Crystal; Case; Method; Remark; Result
Sn_Ir at the Σ3 (112)[1-10] STGB in CsCl-type IrAl; most compressed Ir substitutional site, solute coverage 1/0.88 nm⁻²; r2SCAN; not checked against measurements; segregation energy from a substitutional site in bulk IrAl (negative if bound) -0.43 eV
Al-site Co at the coincidence interface of IrAl(110) on O-terminated α-quartz SiO2(0001); one solute per 1.27 nm² of interface, lattice-matched at 10:6 surface cells with a 0° twist, mismatch strain of 1.4% and -0.6% taken up by SiO2; r2SCAN; "not checked against measurements; an idealized interface, with no sites tried inside the SiO2; the partner has distorted; the host has moments that may be an artifact"; segregation energy from a substitutional site in bulk IrAl (negative if bound) (most stable site) 0.50 eV
S substituting for Al at the coincidence interface of IrAl(110) with Ta-terminated WC-type TaN(0001); substituting on the most compressed Al site, one solute atom per 1.14 nm², matched at 9:16 surface cells, rotated by 5.9°, TaN strained by -0.4% and -4.2%; r2SCAN; "not checked against measurements; an idealized interface, with no sites tried inside the TaN"; segregation energy from a substitutional site in bulk IrAl (negative if bound) -0.16 eV